* double perovskite MgLa₂PtO₆, calcium substituting for magnesium, 1 in 4: hybrid DFT (HSE06) substitutional energy 0.2 eV
* MgZn₆Se₅Te₂ (R3m), gold substituting for zinc (site 2 of 6), 1 in 18: MS-B86bl (remark: doubtful: it includes the strain energy of another functional's geometry) substitutional energy 1.2 eV